Compound	Symmetry	Functional	Absorptive part of the interband relative permittivity at 0.5 eV	Absorptive part of the interband relative permittivity at 0.75 eV	Absorptive part of the interband relative permittivity at 1 eV	Absorptive part of the interband relative permittivity at 1.25 eV	Absorptive part of the interband relative permittivity at 1.5 eV	Absorptive part of the interband relative permittivity at 2 eV
Ca2GaSi	Amm2	DFT-r2SCAN	2.1	4.4	8.6	7.7	11	20